{"formula": "hydroxylated α-Al2O3(0001), with 15.3 bridging OH per nm²", "case": "N atom (bonded to 3 C and Al) of intact adsorbed AlH3(NEtMe2), coverage 0.73 per nm²", "xc": "r²SCAN+rVV10", "smallest bonded N–C distance [Å]": 1.47, "largest bonded N–C distance [Å]": 1.48, "d(N–Al) [Å]": 2.23, "height above the topmost non-hydrogen atom of the adsorbate-free surface [Å]": 4.3}
{"formula": "OH-terminated amorphous InGaZnO4 (6.9 OH nm⁻²)", "case": "band of the bend of OH bonded to Ga and In (the higher in wavenumber of 2 such; one mode per cell) at the reacting site after the step O-AlCl2* + H2O → O-AlCl(OH)* + HCl (earlier: AlCl3 monomer binds at O-H and loses Cl as HCl), simulation cell of 1.2 nm²", "xc": "GGA-PBEsol", "remark": "not checked against measurements; one small patch, and a learned potential made the glass; the product may have lower forms; rough, from few k-points", "IR intensity per cell summed over both in-plane directions [km/mol]": 110}
{"formula": "hydroxylated (-111) surface of monoclinic HfO2 (2.3 terminal OH/nm², 2.3 bridging OH/nm², 2.3 H2O/nm²)", "case": "F atom (bonded to Mo; one of 2 alike) of intact adsorbed MoF6, θ = 0.76 nm⁻²", "xc": "PBEsol ΔSCF on r²SCAN+rVV10 geometries", "remark": "not checked against measurements; a bond of the surface opens; less sure, as electrons probably drifted into a level that the hole pulls down", "F 1s binding energy minus that of F bonded to Mo in gaseous MoF6 [eV]": -3.48}
{"formula": "oxygen vacancy (V_O) close to the interface between amorphous Y2O3 and amorphous SiO2", "case": "within a-Y2O3, 1.3 Å beyond interface 1, first shell of 4 Y", "xc": "HISS", "remark": "one site in one model; shallow levels aren't counted; a lower structure may be missing", "stable charge state at the VBM of amorphous Y2O3 [e]": 2, "stable charge state at the CBM of amorphous Y2O3 [e]": 0.00}
{"formula": "AlH2(CH3) adspecies on the Al termination of Ni2Al3(10-11)", "xc": "optB88-vdW//rev-vdW-DF2", "remark": "the same calculation in rev-vdW-DF2 missed its lab check", "ΔE_ads (negative for stable adsorption) [eV]": -2.28, "formation energy w.r.t. Al(s) + CH4(g) + H2(g) [eV]": -0.88}
{"formula": "substitutional C on an O site near the amorphous HfO2/amorphous In2O3 interface", "case": "at a depth of 6.4 Å in amorphous In2O3 from interface 1", "xc": "HSE06", "remark": "one site in one model; one charge is only metastable; includes a wider rearrangement of the stack; a lower state of another sort isn't counted; an unsure charge correction; this method missed its lab check", "ε(+6/+5) − E_VBM, a-In2O3 [eV]": 4.43}
{"formula": "amorphous Hf0.5Zr0.5O2/amorphous SiO2 heterostructure", "case": "Si atom (bonded to 3 O at 1.63 to 1.68 Å and 1 Si at 2.58 Å; 1.4 Å from the defect's centre; 2.0 Å into the amorphous SiO2 from the interface) at an O vacancy (charge 0; 3.1 Å into the amorphous SiO2 from the interface) in a stack", "xc": "r²SCAN ΔSCF on HSE06 geometries", "remark": "atoms' shifts narrowly missed their lab check; one small model of the interface; the frozen core made Si's shifts 12% too large in test molecules", "Si 2p XPS peak shift toward higher binding energy from the average position inside the amorphous SiO2 before the defect is introduced [eV]": -0.47}
{"formula": "the aqueous cleavage of the Si-O bond of SiF3-OSi(OH)3 (a cluster model of SiO2) by H2O2 (keeping its O-O bond)", "case": "3 further explicit waters, etchant at 1 mol/L, associative path", "xc": "LC-ωPBE-D3(BJ)/SMD//B3LYP-D4", "remark": "this method missed its lab check", "ΔG(separated reactants → adduct IM3) at 25 °C [kJ mol⁻¹]": 41.9, "free energy of the fourth transition state (Si–O bond breaking with hydrogen transfer) with respect to the isolated reactants at 25 °C [kJ mol⁻¹]": 59.0, "free energy of the product complex with respect to the isolated reactants at 25 °C [kJ mol⁻¹]": 49.9}